Computed values

Compound & Space group & Case & Functional & Surface energy γ [J/m2] \\
\hline
RbCuZrS3 & Pnma & (100) surface & DFT (r2SCAN) & 0.3 \\
W$_4$BeB$_4$(010) surface & Cmcm & - & DFT (r2SCAN) & 2.2 \\